Calculated properties

| formula | case | method | remark | log10 of the uptake rate on H-terminated Si(110) over that on SiO2 (150 °C) |
|---|---|---|---|---|
| Si(110), with one H on each top Si atom versus amorphous SiO2 with 4.1 OH per nm² | initial uptake of tricarbonyl(trimethylenemethane)ruthenium with no inhibitor, precursor at 10 Pa | transition-state theory on optB88-vdW//r²SCAN+rVV10 (no better than guessing on published processes) | r2SCAN+rVV10 missed its lab check on sticking probabilities; first steps on ideal surfaces, not a film's selectivity; one patch of a glass that a learned potential made; the reference surface relaxed to a lower form; the slab has a lower form; this approach missed its lab check on selectivity | -13.7 |